DFT results

- the gas-phase ion-pair formation e⁻ + TeH(NHtBu) → Te(NHtBu)⁺ + H⁻ + e⁻: PBE0-D3(BJ)//ωB97X-D3(BJ) (remark: not checked against measurements; a ground state's spin is unsure) thermochemical threshold at 0 K 9.33 eV